Calculated properties

skutterudite CoSb3 | r2SCAN shifted to the HSE06 gap | direct optical absorption coefficient α at λ = 589 nm 57 per μm | theoretical maximum power conversion efficiency of a 0.5 μm thick solar cell from direct absorption 19.9 %
C26H38Ge2N4 (No. 2) | r2SCAN + spin-orbit coupling | spin splitting ΔEVB 0.00 meV | spin-splitting parameter α of the valence band 0.00 eV Å | SOC-induced conduction-band spin splitting 0.00 meV | SOC-induced spin-splitting parameter α (conduction band) 0.00 eV Å